Calculated properties

## FeCo₆NiPd (Cm)
MACE-MPA-0 (machine-learned potential) results
shear modulus (VRH average): 87.70 GPa
Young's modulus (Voigt–Reuss–Hill average): 226.0 GPa
highest zone-center phonon frequency of the computed cell: 259.2 cm⁻¹
energy relative to the composition-weighted average of FeCo₆Pd₂ and FeCo₆Ni₂ in their C2/m forms: 6.838 meV per atom
Hill-averaged Poisson ratio: 0.289
polycrystalline longitudinal sound velocity: 5.702 km s⁻¹

## Hf₂As (P31m), Sb incorporated on the As sublattice (SbAs) (site 1 of 2), 1 in 9
PBEsol results
density of states within about 0.4 eV of the Fermi energy: 0.691 states/eV per atom